thermally activated (plasma-free) ALD of Mo5Si3 on Mo5Si3(110) with Si termination, exposures in the order MoCl5, SiH4, H2, doses: 10 Pa for 2 s then 100 Pa for 10 s then 100 Pa for 10 s, with 5 s purges
functional: a mean-field microkinetic model on RPBE//rev-vdW-DF2 (worse than guessing on published processes)
remark: this model missed its lab check; some by-products' volatility is assumed; no growth of Mo5Si3; that may be false, as this functional puts deposition too far uphill; the amount may depend on the film's assumed reach
net Mo loading per cycle at T = 200 °C: 0.00 atoms/nm²
net Si loading per cycle at T = 200 °C: 0.00 atoms/nm²
net Mo loading per cycle at T = 300 °C: 0.00 atoms/nm²
net Si loading per cycle at T = 300 °C: 0.00 atoms/nm²
net Mo loading per cycle at T = 400 °C: -0.064 atoms/nm²
net Si loading per cycle at T = 400 °C: -0.038 atoms/nm²

the reaction MoCp2Cl2* → MoCpCl2* + (Cp)* on Mo(110) precovered with 9.1 NH per nm², 1.75 nm² cell
functional: harmonic transition-state theory on optB88-vdW//rev-vdW-DF2
remark: the same calculation in rev-vdW-DF2 missed its lab check on clean surfaces' barriers; the layer has a lower arrangement that the search missed; the layer rearranges into a higher form than its reference, and a lower one may exist; any barrier to entering the layer is left out; only an estimate, as no saddle converged; may be too fast, as any rise to the separated fragments isn't counted
log10 of the unblocked reaction probability per gas-surface encounter at 300 °C (no blocking by the layer): 0.0

ordered Hf0.5Zr0.5O2 [Pc], La_Hf–Y_Hf, polar orthorhombic phase, Hf and Zr in alternate (001) planes, charge -1, spin 1/2, about C1 symmetry, nucleus: O with 2 Hf at 2.05 to 2.14 Å and 1 Zr at 2.16 Å, 4.58 Å from the atom with the most spin
functional: r²SCAN on HSE06 geometries
remark: this charge is never the stable one
e²qQ/h for ¹⁷O: 1.32 MHz
net spin within the atom's Voronoi cell: 0.035 electrons

gas-phase oxidative addition CuCp + CH4 → CuH(CH3)Cp
functional: ωB97M-V//ωB97X-D3(BJ)
remark: this method missed its lab check on transition metals' reaction enthalpies; a species has a lower, rearranged form; a species is a high-lying triplet, not what would really form
enthalpy of reaction at 298 K: 261.0 kJ/mol
ΔG_rxn (100 °C, 1 bar): 292.2 kJ/mol
ΔG_rxn (200 °C, 1 bar): 301.2 kJ/mol
ΔG_rxn (300 °C, 1 bar): 309.9 kJ/mol
ΔG_rxn (400 °C, 1 bar): 318.3 kJ/mol

solid Sr(C14H23)2(thf) (C14H23 has SMILES CC(C)c1cc(C(C)C)c(C(C)C)[cH-]1), molecular crystal, sp. gr. C2/c, Z(primitive) = 2
functional: rev-vdW-DF2
remark: this method missed its lab check on differences between like compounds; this functional's sublimation energies depend on the pseudopotentials
enthalpy of sublimation at 298 K: 178.5 kJ/mol

non-crystalline In2O3, O atom (bonded to 4 In; 2.70 Å from the defect) at interstitial H (charge +1; as a hydroxyl; nearest metals In at 2.6 Å, In at 2.6 Å, In at 2.6 Å, In at 2.7 Å and In at 2.8 Å)
functional: r²SCAN
remark: such values missed their lab check; a learned potential made the glass
oxygen-17 quadrupolar coupling C_Q: 1.80 MHz
EFG asymmetry parameter η: 0.46

β-Ga2O3 [C2/m], Ti_Ga–Zn_Ga, charge +1, spin 1/2, on the Ga site with 4 O at a mean 1.84 Å and the Ga site with 6 O at a mean 2.00 Å, about C1 symmetry, nucleus: Zn with 4 O at 1.90 to 1.99 Å, part of the defect, 1.99 Å from the atom with the most spin
functional: HSE06
remark: the isotropic part lacks core polarization
⁶⁷Zn A-tensor principal value closest to zero: -9.21 MHz
⁶⁷Zn HFC tensor eigenvalue of intermediate magnitude: -9.49 MHz
largest-magnitude principal value of the ⁶⁷Zn hyperfine tensor: -12.8 MHz

shorted capacitor of wurtzite Al0.67Sc0.33N (0001) on Ti-ended TiN(111) and under W(110), 8 cation planes thick, ordered alloy with zigzag chains of the rarer cation, rock-salt TiN and bcc W strained to fit the film, abrupt single-domain model, polarized toward the top interface
functional: LDA on r²SCAN+rVV10 geometries
remark: the same calculation in HSE06 missed its lab check; the bottom electrode is strained by up to 5.6%
Schottky barrier for electrons ΦBn (P away from the contact): 0.49 eV
electron Schottky barrier height with polarization pointing toward the interface: 1.18 eV
depth of the valence-band maximum below the electrode Fermi level (P away from the interface): 2.34 eV
Schottky barrier for holes ΦBp (P toward the contact): 1.66 eV